With r²SCAN, we obtain for the (110) face of rutile-type SiO2 (14.8 Å film) a mean nearest-neighbour distance of 1.736 angstrom, a height difference between the highest and lowest nuclei in the film of 14.22 angstrom and a separation of the closest pair of atoms of 1.665 angstrom. With vdW-DF-cx, we obtain for the (001) face of CoNiAl2 in P2_1 (18.3 Å film) a density of states N(E) averaged over approximately EF ± 0.2 eV of 0.706 states/eV per atom.